gas-phase ion-pair formation e⁻ + BH(tBu)2 → B(tBu)2⁺ + H⁻ + e⁻ by r²SCAN-D4//ωB97X-D3(BJ) (remark: not checked against measurements) → reaction threshold energy from thermochemistry at 0 K 9.05 eV